DFT results

AgGeTe2 (space group Pmn2_1)
functional: r2SCAN+rVV10
volume: 29 Å³/atom

TlVO2(SO4)·3H2O (space group P2_1)
functional: r2SCAN meta-GGA
volume: 11 Å³/atom

AuGa2Sc (space group Cmcm)
functional: r2SCAN meta-GGA
volume: 18 Å³/atom

Au2La5Pd5 (space group C2/m)
functional: r2SCAN meta-GGA
volume: 25 Å³/atom